First-principles data

Y₃CuSiS₇ [P6₃, #173]
functional: HSE06+D3
calculated electronic band gap: 2.64 eV

AlSiTe₃ [P3̄1m, #162]
functional: DD-r2SCANH with spin-orbit coupling
calculated electronic band gap: 1.66 eV